Simulation summary

## Al/Ni-terminated NiAl(110) with adsorbed CH4
rev-vdW-DF2 results
change in zero-point energy upon adsorption: 0.02 eV
Bader charge on the adsorbate (net): -0.02 e
adsorption-induced work function change at a coverage of one adsorbate per 0.94 nm²: -0.05 eV
ω_max of the adsorbate (harmonic): 3055 cm^-1

## amorphous mixed oxide of indium, gallium and zinc in the atomic proportions 2:1:1, O atom (bonded to 2 In and 1 Ga at 1.85 to 2.24 Å), pristine, quenched model 6
r2SCAN results
remark: such values missed their lab check; a learned potential made the glass
electric quadrupole coupling constant C_Q of the O-17 nucleus: 3.79 MHz
η (EFG): 0.22

## hydroxylated (-111) face of monoclinic-phase HfO2 bearing 2.3 terminal and 2.3 bridging OH groups per square nanometer, C atom (bonded to 2 C and Si) of intact adsorbed SiPh(OMe)3, coverage 0.76 × 10¹⁴ cm⁻²
HSE06 ΔSCF on r²SCAN+rVV10 geometries results
remark: its lab check passed, but had no case like this
binding energy E_b of the carbon 1s level with respect to the vacuum level of the surface without adsorbates (calibrated to one measured line): 288.82 eV

## SeEt2 adsorbed on α-cristobalite SiO2(101) with 4.9 single silanols per nm², non-dissociative adsorption, θ = 0.61 nm⁻²
rev-vdW-DF2//r²SCAN+rVV10 results
remark: the same calculation in r2SCAN+rVV10 missed its lab check
E_slab+ads − E_slab − E_ads,free: -0.69 eV